DFT results

We ran DFT-r2SCAN on monoclinic TiMo$_3$W$_2$PtAl (Pm, monoclinic) and found that its near-Fermi-level density of states (DOS, window half-width ≈ 0.4 eV) is 0.876 states/eV per atom, its Hill-averaged shear modulus G$_H$ is 107.0 GPa, its isotropic Young's modulus in the Voigt–Reuss–Hill (VRH) scheme is 280.6 GPa, its mixing energy relative to TiMo$_5$PtAl and TiW$_5$PtAl in the Pmm2 structure is 6.097 meV/atom, its ν$_{VRH}$ is 0.311 and its longitudinal sound velocity v$_l$ (polycrystalline) is 5.604 km/s. We ran PET-OMAD-S (machine-learned potential) on monoclinic ordered Ga$_2$Se$_{1.5}$Te$_{1.5}$ (Cm, monoclinic) and found that its Hill-averaged shear modulus G$_H$ is 18.73 GPa, its isotropic Young's modulus in the Voigt–Reuss–Hill (VRH) scheme is 45.63 GPa, its ν$_{VRH}$ is 0.218, its longitudinal sound velocity v$_l$ (polycrystalline) is 3.102 km/s, its transverse sound velocity v$_t$ of the polycrystalline aggregate is 1.862 km/s and its θ$_D$^el is 202.9 K. When a neutral Se-on-S antisite in rhombohedral ordered Cs$_2$S$_{0.5}$Se$_{0.5}$ (R$\bar{3}$m, rhombohedral) (24 atoms/cell) is calculated with MGGAC, the calculated largest E$_g$ near the Fermi energy is 2.766 eV and the calculated energy of the lowest unoccupied state relative to the highest occupied state is 2.766 eV. When a sheet of monoclinic WMoS$_2$Te$_2$ (P2/m, monoclinic) (2L) is calculated with HSE06+D3, the mean NN distance is 2.496 Å, the vertical height h between the lowest and highest atoms is 10.27 Å and the average layer spacing d$_{avg}$ is 7.047 Å. We ran DFT-HSE06 on trigonal ordered AlAs$_{0.5}$Sb$_{0.5}$ (11$\bar{2}$0) (P3m1, trigonal) (4.2 Å thick layer) and found that its calculated E$_g$ (direct) is 2.474 eV. When a neutral As vacancy (site 2 of 5) in monoclinic Ga$_6$As$_5$Sb (Pm, monoclinic) (48 atoms/cell) is calculated with DFT-HSE06, the calculated largest E$_g$ near the Fermi energy is 0.352 eV and the calculated energy of the lowest unoccupied state relative to the highest occupied state is 0.000 eV. When a (110) film of MoMnAs (about 8 Å thick, orientation given in the ordered crystal's axes, with titanium in place of the outermost manganese) is calculated with DFT-PBEsol, the work function is 3.6 eV. We ran MACE-MPA-0+D3(BJ) (machine-learned potential) on orthorhombic Mg$_2$Zn$_3$S$_4$Se (100) (Imm2, orthorhombic) (7.8 Å thick layer) and found that its γ$_{surf}$ is 0.6 J m⁻². When tetragonal Co$_2$CuAl$_2$ (110) (I4/mmm, tetragonal) (8.0 Å thick layer) is calculated with vdW-DF2, the work function is 4.5 eV. We ran DFT-r2SCAN on tetragonal AgInSn$_2$ (110) (P4/mmm, tetragonal) (7.0 Å thick layer) and found that its mean NN distance is 2.994 Å, its slab thickness between the outermost nuclei is 4.978 Å and its separation of the closest pair of atoms is 2.858 Å. We ran HSE03 on SrYAgSSe2 (Cmcm) and found that its calculated band gap E$_g$ is 2.1 eV. We ran PBEsol+D3 on a Ba-on-Sr substitution in alpha-SrCN$_2$ (1/8 substitution) (remark: doubtful: it includes the strain energy of another functional's geometry) and found that its substitution energy E$_{sub}$ is 0.3 eV. When a Hf-on-Y substitution (site 3 of 4) in orthorhombic Y$_4$CuSn$_8$ (Pmm2, orthorhombic) (1/8 substitution) is calculated with r2SCAN+D3(BJ) (remark: doubtful: it includes the strain energy of another functional's geometry), the substitution energy E$_{sub}$ is 1.4 eV. We ran r2SCAN+rVV10 on Pt5In3 (Pbam) (remark: doubtful: it includes the strain energy of another functional's geometry) and found that its ΔH$_f$ is -0.5 eV atom⁻¹. When a neutral V vacancy in VWCr2 (P4/mmm) (32-atom cell) is calculated with DFT-HSE06, the near-Fermi-level density of states (DOS, window half-width ≈ 0.4 eV) is 0.536 states/eV per atom. We ran DFT-PBEsol on a neutral Pt-on-Y antisite in tetragonal CaYPt$_2$ (P4/mmm, tetragonal) (32 atoms per supercell, pure elements as reference) and found that its ΔE$_f$ is 2.6 eV.